When Co2Zn2SnGe (Amm2) (1 + 1 superlattice) is calculated with GGA-PBEsol, the density of states within about 0.4 eV of the Fermi level is 0.620 states/eV per atom.

When MoWB4 (R-3m) (2 + 2 superlattice) is calculated with SevenNet-l3i5 (machine-learned potential), the energy of formation is -0.40 eV per atom.

We ran r2SCAN+rVV10 on Ir4CoPtNi2 (P-4m2) (2 + 2 superlattice) and found that its volume is 12.8 Å³ per atom.

We ran r2SCAN+rVV10 on a nanosheet of Te2As2S (two layers, turned 180°, Te over S) and found that its electron affinity is 3.94 eV.